With HSE06, we obtain for HgCaCl2 in R-3m, No. 166 a computed smallest direct gap of 3.945 eV.
With HSE06, we obtain for Bi2Ba5OTe in P4/mmm, No. 123 a computed smallest direct gap of 0.977 eV.
With LDA (VWN), we obtain for TlLi2AsI6 in R-3, No. 148 (+2% uniaxial strain parallel to [0001]) a computed smallest direct gap of 2.061 eV.
Calculations on SnPb4SSe4 in R3m, No. 160 with rVV10 (remark: doubtful: the gap is so narrow that the bands may be crossed or inverted) yield a computed smallest direct gap of 0.043 eV.